| crystal | case | method | remark | charge-state transition level (-/+) under the CBM [eV] |
|---|---|---|---|---|
| O-site F dopant in a-InGaZnO4 | original O-site coordination: 1 Zn + 3 In at 1.97, 2.06, 2.20 and 2.21 Å, respectively | HSE06 (relaxed in HSE06) | a learned potential made the glass; not checked against measurements; one site in one model; the ion has left its site, so it's more like an interstitial near a neutral vacancy | 0.06 |